DFT results

Calculations on magnesium germanium nitride (MgGeN2) in P3m1 with PBE yield a volume per atom of 12.3 A^3/atom.
Experiment gives unstrained Al2Se3 (wurtzite, P63mc) a density of 3.9 g/cm³. With PBE+D3(BJ), we obtain for aluminum selenide (Al2Se3) in P-3m1 (+1.6% uniaxial strain along [1-100]) a lattice parameter along the a axis of 3.693 Å, a c-axis length of 9.216 Å, a ρ of 4.483 g/cm3, a mean nearest-neighbour (NN) spacing of 2.504 Å, a min. Se–1NN distance of 2.447 Å and a maximum distance from Se to its first-shell neighbors of 2.792 Å.
With r²SCAN, we obtain for RbAu4In2 in I4/mcm (+1.6% uniaxial strain along [001]) a calculated electronic band gap of 0.00 eV.
Calculations on NaYBi in I4/mmm (-3% biaxial strain in the (001) plane) with MACE-MPA-0 (machine-learned potential) yield a volume per atom of 27.5 A^3/atom.
With PBEsol, we obtain for Si2SrTi in Pmc21 (at 8 GPa) a volume per atom of 19.1 A^3/atom.
Measurements on SrHfO3 (cubic perovskite, Pm-3m) find a band gap of 6.1 eV. With HSE06@PBE, we obtain for tetragonal SrHfO3 in I4/mcm a calculated electronic band gap of 5.84 eV.
Calculations on PbHgSe2 in P3m1 with rVV10 yield a volume per atom of 35.3 A^3/atom.
With PBE, we obtain for Al3Ga2P5 in I-4m2 (at 4.5 GPa) a static relative permittivity of 10.9.